Computed values

crystal & space group & system & functional & electron affinity [eV] \\
\hline
Al$_{4}$P$_{6}$S$_{18}$ (001) surface & C2 & 9 S termination above 3 P, from the bulk band edges & r2SCAN+rVV10 & 3.92 \\
GaInZnSe$_{4}$ (110) surface & I$\bar{4}$ & a half layer of InSe$_{2}$ termination above Se, from the bulk band edges & r2SCAN+rVV10 & 4.35 \\
ordered CdTe$_{0.5}$Se$_{0.5}$ (11$\bar{2}$0) surface & P3m1 & Cd$_{2}$TeSe termination above Cd$_{2}$TeSe, from the bulk band edges & r2SCAN+rVV10 & 4.81 \\
barium metatantalate (110) surface & Pbam & a half layer of Ba termination above O, from the bulk band edges & r2SCAN & 1.20 \\